Computed values

- YSc$_3$In$_2$N$_6$ in P3m1, +4.5% (10$\bar{1}$0) biaxial strain: GGA-PBEsol lowest ω$_{opt}$(Γ) (< 0 if imaginary) 49.38 cm^-1
- Mg3Zn3SiO8 in C2/m: r²SCAN lowest ω$_{opt}$(Γ) (< 0 if imaginary) 93.92 cm^-1, average ε$_∞$ 3.443, n$_∞$ (orientational average) 1.856
- LaO$_2$ in C2/m: LDA lowest ω$_{opt}$(Γ) (< 0 if imaginary) 106.3 cm^-1
- ordered ZnS$_{0.5}$Te$_{0.5}$ in P3m1, +1.2% (11$\bar{2}$0) biaxial strain: HSE06 lowest ω$_{opt}$(Γ) (< 0 if imaginary) 30.14 cm^-1
- FeNi$_2$Ag in R$\bar{3}$m: PET-OMat-S (machine-learned potential) lowest ω$_{opt}$(Γ) (< 0 if imaginary) 68.72 cm^-1
- ordered BeHg$_2$Te$_{0.5}$Se$_{2.5}$ in Cm, -3% (001) biaxial strain: PET-OMAD-S+D3(BJ) (machine-learned potential) lowest ω$_{opt}$(Γ) (< 0 if imaginary) 20.76 cm^-1
- Al2B3P4Sb in R3m: r²SCAN lowest ω$_{opt}$(Γ) (< 0 if imaginary) 80.58 cm^-1
- W$_2$Co$_3$Al in Cmmm, -1.2% (001) biaxial strain: PET-OMat-S (machine-learned potential) lowest ω$_{opt}$(Γ) (< 0 if imaginary) 49.37 cm^-1
- WVN in P2/m: GGA-PBEsol lowest ω$_{opt}$(Γ) (< 0 if imaginary) 114.8 cm^-1, total EPC strength λ 0.441, mean free path l$_e$ of conduction electrons at 300 K 3.628 nm
- ordered Cd$_{0.2}$Hg$_{0.4}$Zn$_{0.4}$Te in R3m, with the lattice vectors of MgHg$_2$Zn$_2$Te$_5$: GGA-PBEsol lowest ω$_{opt}$(Γ) (< 0 if imaginary) 18.07 cm^-1
- IrAg$_2$In$_3$ in P2/m: r²SCAN lowest ω$_{opt}$(Γ) (< 0 if imaginary) 37.66 cm^-1
- Y$_2$CuIn in Fm$\bar{3}$m: r²SCAN lowest ω$_{opt}$(Γ) (< 0 if imaginary) 48.35 cm^-1
- SrCu$_2$Te$_2$ in P$\bar{3}$m1: HSE06 lowest ω$_{opt}$(Γ) (< 0 if imaginary) 41.54 cm^-1
- Hf$_2$Mo$_3$Pt in R$\bar{3}$m: HSEsol lowest ω$_{opt}$(Γ) (< 0 if imaginary) 86.16 cm^-1
- Mg$_4$RhPd$_2$Au in R$\bar{3}$m, uniaxial [0001] strain of +2%: r²SCAN lowest ω$_{opt}$(Γ) (< 0 if imaginary) 78.86 cm^-1
- Mg$_4$IrCu in I422: HISS lowest ω$_{opt}$(Γ) (< 0 if imaginary) 97.84 cm^-1